First-principles data

SiH2(NEt2)2 adsorbed on α-cristobalite SiO2(101) with 4.9 single silanols per nm², coverage 0.61 per nm², intact; r2SCAN+rVV10; min. d(H···N), H-bond with surface O-H as the donor 1.84 Å; maximum change in Si–N bond length upon adsorption 0.029 Å; maximum change in C–N bond length upon adsorption 0.019 Å; maximum change in Si–H bond length upon adsorption -0.015 Å